When NbLa$_2$BaN$_4$ [Cmcm, #63] is calculated with HSE06, the calculated energy gap is 0.00 eV.

When CrCuBaS$_3$ [P2$_1$/m, #11] is calculated with r²SCAN, the electron effective mass for density of states calculations is 1.6 m₀, the effective density of states in the conduction band at 300 K is 5.3e+19 cm^-3, the energy distance to the next-lowest conduction band with the same spin orientation is 0.01 eV, the m$_h$* is 1.2 m₀, the m$_h$* (DOS) is 3.1 m₀ and the VB effective density of states at 300 K is 1.4e+20 cm^-3.